Computed values

Task: estimate the LAK result for the (100) facet of HfSn2GeO8 (Cmmm, No. 65) (film 9.9 angstroms in thickness).
Answer: electron affinity 5.42 eV

Q: What does HSE06 give for Br substituting for O (2-fold site) in wolframite-type InVO4 (P2/c) (1 in 16)?
A: The calculated widest gap near the Fermi level is 2.663 eV, the calculated gap between filled and empty levels is 2.663 eV, the net spin moment of the cell is 1 μB and the largest spin moment on one atom is 0.819 μB.

Q: What does r2SCAN give for Bi on the Po site (BiPo) in PoO2 (polonium dioxide) (Fm-3m, No. 225) (1 out of 16)?
A: The lattice constant a is 5.457 Å, the mean distance from the doped site to its 8 nearest neighbours is 2.379 Å and the change in volume per atom is 0.211 %.

Q: What does PBEsol give for the neutral S vacancy (VS) (site 2 of 3) in ordered Hg0.5Zn0.5S0.75Se0.25 (Pm, No. 6) (supercell size: 32 atoms, reference: pure elements)?
A: The formation energy is 2.17 eV.

Task: estimate the vdW-DF3-opt2 result for Sr on the Ba site (SrBa) in BaMgAu (P-6m2, No. 187) (1 out of 8).
Answer: density of states within about 0.4 eV of the Fermi level 0.747 states/eV per atom

Q: What does PBEsol give for the (100) facet of ordered Cs0.5Li0.5CuBr2 (I222, No. 23) (film 9.8 angstroms in thickness)?
A: The calculated smallest direct gap is 2.505 eV.

Q: What does MACE-MPA-0 (machine-learned potential) give for neutral O at an interstitial site (O_i) in In6P4AsSb (C2, No. 5) (supercell size: 36 atoms, reference: pure elements)?
A: The formation energy is -1.65 eV.

Task: estimate the r2SCAN result for the neutral Ta self-interstitial (Ta_i) in Ba2ScTaO6 (Amm2, No. 38) (30 atoms per supercell).
Answer: largest shift of a host atom 2.880 Å

Q: What does r2SCAN+rVV10 give for Al on the Co site (AlCo) in CsCl-type ScCo (1 out of 16)?
A: The largest spin moment on one atom is 1.241 μB.

Task: estimate the r2SCAN result for As on the Ir site (AsIr) in Cs2KIrBr6 (Fm-3m, No. 225) (1 out of 4).
Answer: lattice constant a 11.29 Å, mean distance from the doped site to its 6 nearest neighbours 2.641 Å and change in volume per atom 1.962 %

Q: What does BEEF-vdW give for Ca4CuAg3Co2O4S4 (C222, No. 21) (remark: doubtful: it includes the strain energy of another functional's geometry)?
A: The energy of mixing from Ca2Cu2CoO2S2 and Ca2Ag2CoO2S2 in the I4/mmm structure is 16.21 meV/atom.

Q: What does r2SCAN+rVV10 give for the (010) facet of Ca3Zn2Si4 (C2/m, No. 12) (film 6.1 angstroms in thickness) (remark: doubtful: the cell's symmetry or starting geometry may have kept it from a lower structure)?
A: The work function is 3.82 eV.